compound & case & theory & remark & result \\
\hline
conversion of adsorbed N$_{2}$H$_{4}$ to adsorbed NH$_{2}$NH plus adsorbed hydrogen on Ru(10$\bar{1}$5) covered beforehand by 2.2 TMM per nm² & 1.35 nm² cell, tmm: trimethylenemethane & harmonic transition-state theory on RPBE//rev-vdW-DF2 & the layer rearranges into a lower form than its reference; the layer has a lower arrangement that the search missed; counts from the reactant's rearranged layer; the search may have missed a lower arrangement of the layer & log10(k$_{f}$/s⁻¹) at 200 °C 7.7; log10(k$_{f}$/s⁻¹) at 300 °C 8.6; log10(k$_{f}$/s⁻¹) at 400 °C 9.4; log10(k$_{rev}$/s⁻¹) at 300 °C, per site at unit coverages 5.6 \\
reaction Ti(N(CH3)2)4* → Ti(N(CH3)2)3* + N(CH3)2* on Si-terminated C54-TiSi2(111) precovered with 8.8 Si per nm² & supercell area of 1.82 nm² & harmonic transition-state theory on optB88-vdW//rev-vdW-DF2 & the same calculation in rev-vdW-DF2 missed its lab check on clean surfaces' barriers; the barrier may be far too high, as the path may not begin at the reactant's lowest pose; the search may have missed a lower arrangement of the layer & log10(k$_{f}$/s⁻¹) at 200 °C 7.2; log10(k$_{f}$/s⁻¹) at 300 °C 8.0 \\